{"formula": "substrate-free HfO2 film with a thickness of 6 cation layers, cut parallel to the (100) plane of the polar Pca21 crystal", "case": "polar axis c, 1 by 2 supercell, bare, Zr_Hf doping at 1 per 51 Å² cell, dopants in the subsurface cation layer", "xc": "one-shot HSE06 on r2SCAN+rVV10 orbitals and geometries", "remark": "not checked against measurements", "solution energy (taking up monoclinic ZrO2 and giving off monoclinic HfO2) [eV per Zr]": -0.032}
{"formula": "bare cubic TaN(100), distorted", "case": "surface Ta atom (bonded to 5 N, and to Pt of the adsorbate; 0.5 Å below the adsorbate-free surface's top heavy atom) beside intact adsorbed Pt(MeCp)Me3, coverage 0.65 per nm²", "xc": "r2SCAN ΔSCF on r2SCAN+rVV10 geometries", "remark": "its lab check passed, but had no case like this; the thin slab distorts; the surface is metastable, as it has a lower form; partly dissociated, with a bond stretched by over 18%; the slab is probably too thin, so it may be 0.4 eV off; its calibration, in a metal, may not carry over", "Ta 4f7/2 binding energy (referenced to the Fermi level, calibrated to one measured line) [eV]": 24.10}
{"formula": "Cl adatom on Si-terminated NbSi2(10-12) at an Si precoverage of 13.7 nm⁻²", "case": "simulation cell of 1.53 nm² in the surface plane", "xc": "rev-vdW-DF2", "remark": "the surface itself rearranges; the layer has a lower arrangement that the search missed", "nearest surface Si distance from adsorbate Cl [angstrom]": 2.11}
{"formula": "amorphous SiO2 with one OH group per six Si atoms (Si36O75H6 model)", "case": "reaction Si-O + H2S → Si-SH + H-O of one molecule with one Si-O bond, attack at the Si of one SiO4 unit, 1.59 Å bond taken as typical, leaving O shared by 2 Si with a bridging angle of 172°", "xc": "PBE0-D3(BJ) on r2SCAN+rVV10 geometries", "remark": "the glass is a bond-switching model; the attacked bond doesn't fully break", "calculated E_g (Γ point, TS) [eV]": 6.23, "calculated E_g(Γ) of the product cell [eV]": 6.38}
{"formula": "SiO2/4H-SiC structure with polar interfaces", "case": "C atom (bonded to 1 H at 1.10 Å and 3 Si at 1.86 to 1.87 Å; bonded to the added H; 1.0 Å into the 4H-SiC from the interface at the Si face (0001) of 4H-SiC) at a Si vacancy with added 3 H (charge 0; spin moment 1 μB; 3.1 Å into the 4H-SiC from the interface at the Si face (0001) of 4H-SiC) in a stack", "xc": "r2SCAN ΔSCF on HSE06 geometries", "remark": "atoms' shifts narrowly missed their lab check; one small model of the interface; the mean of any spin-split line", "ΔBE (C 1s, same atom, with defect minus without) [eV]": 0.15}
{"formula": "sinoite (disilicon dinitride oxide)", "case": "oxygen–silicon divacancy (V_O–V_Si), lowest formation energy configuration for each q", "xc": "HSE06", "remark": "the supercell may bias an open shell's anisotropy; not checked against measurements", "formation energy relative to the unstrained crystal at -1.5% hydrostatic volume strain, charge -1, Fermi energy at the valence band edge [meV]": 75, "formation energy relative to the unstrained crystal at +1.5% hydrostatic volume strain, charge -1, Fermi energy at the valence band edge [meV]": -100, "strain-induced shift in formation energy under -2% in-plane biaxial strain on (001), q = -1, E_F = E_VBM [meV]": 131, "strain-induced shift in formation energy under +2% in-plane biaxial strain on (001), q = -1, E_F = E_VBM [meV]": -385, "ΔE_f (q = -1, E_F = E_VBM) at -1% strain under uniaxial stress along [100] [meV]": -15, "ΔE_f (q = -1, E_F = E_VBM) at +1% strain under uniaxial stress along [100] [meV]": -17}
{"formula": "reaction MoI2* + H* → MoI* + HI* on the Mo(111) surface", "xc": "r2SCAN+rVV10//rev-vdW-DF2", "remark": "the same calculation in rev-vdW-DF2 missed its lab check", "ΔE‡ from the separately adsorbed reactants [eV]": 2.78}
{"formula": "a regular Si-O bond near the interface of SiO2 on the polar faces of Al0.25Ga0.75N", "case": "1.4 Å into the amorphous SiO2 from interface 2, the N face, (000-1), of Al0.25Ga0.75N against SiO2, total charge 0, reaction: Si-O + H2 → Si-H + H-O", "xc": "HSE06", "remark": "one path at one site in one model; the bonds that change differ from those named; not checked against measurements", "transition-state energy relative to the isolated neutral site and gas-phase H2 [eV]": 2.95}
{"formula": "a rearranged form of bare monoclinic HfO2(001), after adsorbing 11.4 HBr per nm²", "case": "1.05 nm² cell", "xc": "r2SCAN+rVV10", "remark": "a rebuilt layer, which a real surface needn't reach; from a provisional projection", "mean Hf–O back-bond ICOHP on the unmodified surface (bonds that stay intact, surface Hf later lifted and bonded to 4 added Br) [eV]": -7.50, "ICOHP_avg of retained Hf–O back bonds following the modification step (lifted surface Hf coordinated by 4 introduced Br) [eV]": -3.74}
{"formula": "Zn_6/W2N(001), tetragonal β-Mo2N prototype, unterminated", "case": "not reacted with the substrate", "xc": "PBEsol", "remark": "the same calculation in r2SCAN+rVV10 missed its lab check; the surface is metastable, as it has a lower form", "heaped or upright minus flat-lying energy difference [eV]": 1.06}
{"formula": "β-Si3N4(0001) with 6.0 OH and 6.0 NH per nm²", "case": "etch step (*N)SiF3 + HF(g) + H2O(g) → *NH + H2O(g) + SiF4(g) (HF breaking the last Si-N back bond, with H2O as the proton's relay; once the site has reacted with 2 HF), 1.50 nm² cell", "xc": "RPBE//r2SCAN+rVV10", "remark": "not checked against measurements; the reference surface relaxed to a lower form; the surface is metastable, as it has a lower form", "ΔE_rxn with reactants and products at infinite separation [eV]": -1.20, "reaction energy from separated reactants to adsorbed products [eV]": -1.19, "ΔE_des for removal of both gas-phase products [eV]": -0.01}
{"formula": "Mo-site-doped 2H-MoS2 (P63/mmc) with an atomic ratio Ta/(Mo + Ta) of 3.12% (5.8×10²⁰ cm⁻³)", "case": "layered crystal in bulk form, neutral dopant superlattice, r2SCAN+rVV10 cell parameters of the undoped host, SOC excluded", "xc": "HSE06 on r2SCAN+rVV10 geometries", "remark": "not checked against measurements", "dopant scattering strength for holes 0.48 eV from the band edge at scattering vector 0.57 Å⁻¹, as rms matrix element times cell volume [eV Å³]": 110}
{"formula": "bare GaN(10-10)", "case": "C atom (bonded to O and 2 C, and to N of the surface) of intact adsorbed hexafluoroacetylacetone (enol), coverage 1.01 per nm²", "xc": "PBEsol ΔSCF on r2SCAN+rVV10 geometries", "remark": "its lab check passed, but had no case like this; at best metastable, as a reacted form is lower", "C 1s BE (vs. E_vac of the adsorbate-free surface, one-point calibration to experiment) [eV]": 292.83}
{"formula": "amorphous ternary oxide containing gallium and zinc in a mole ratio of 5 to 1", "case": "O atom (bonded to 1 Ga and 2 Zn; 3.28 Å from the defect) at an O vacancy holding one H (charge +1; as H on metal; the missing O was bonded to 3 Ga and 1 Zn; nearest metals Ga at 1.7 Å, Ga at 2.1 Å, Ga at 2.3 Å, Zn at 2.8 Å and Ga at 3.5 Å)", "xc": "HSE06 on r2SCAN geometries", "remark": "such values missed their lab check; a learned potential made the glass", "C_Q(¹⁷O) [MHz]": 5.17}
{"formula": "4H-silicon carbide", "case": "vacancy–oxygen complex (V_Si–O_i), h configuration on the Si sublattice, M(q = +1) = 1 μ_B, M(q = 0) = 0 μ_B", "xc": "HISS", "remark": "the same atoms are lower as another defect; the spin is unsure; may be a broken-symmetry spin state; this method missed its lab check", "(0/+1) defect level above the top of the valence band [eV]": 0.88, "donor ionization energy (0/+1) [eV]": 2.80}
{"formula": "InAl3P4 (indium aluminum phosphide)", "sg": "P-43m", "case": "scandium replacing aluminum, alloy with an ordered atomic arrangement", "xc": "r2SCAN", "QTAIM charge of the Sc atom with the defect in the 0 charge state [e]": 1.74}